- ZrNiSb (P6_3mc), constrained to the TiNiSb lattice: r2SCAN+rVV10 average DOS within approximately ±0.2 eV of the Fermi level 0.444 states/eV per atom
- IrRh2 (I4/mmm): DFT-HSE06 average DOS within approximately ±0.2 eV of the Fermi level 0.816 states/eV per atom, average Fermi velocity 7.064 10⁵ m/s
- MoAl2 (P2/m): HSE03 average DOS within approximately ±0.2 eV of the Fermi level 0.587 states/eV per atom
- Pd5Sn (R32): DFT (LDA) average DOS within approximately ±0.2 eV of the Fermi level 0.661 states/eV per atom
- NiZn2Si (I-4m2): DFT-r2SCAN average DOS within approximately ±0.2 eV of the Fermi level 0.470 states/eV per atom, average Fermi velocity 5.822 10⁵ m/s
- HfWPtS6 (P3m1): r2SCAN+rVV10 average DOS within approximately ±0.2 eV of the Fermi level 0.174 states/eV per atom
- AuSb (I4/mmm): WC average DOS within approximately ±0.2 eV of the Fermi level 0.497 states/eV per atom, average Fermi velocity 9.699 10⁵ m/s
- HfNi6Sb (P4/mmm): DFT-PBEsol average DOS within approximately ±0.2 eV of the Fermi level 0.478 states/eV per atom, VRH shear modulus G 90.27 GPa, isotropic Young's modulus in the Voigt–Reuss–Hill (VRH) scheme 235.0 GPa, elastic stiffness constant C11 294.6 GPa, elastic stiffness constant C12 146.6 GPa, elastic stiffness constant C13 153.3 GPa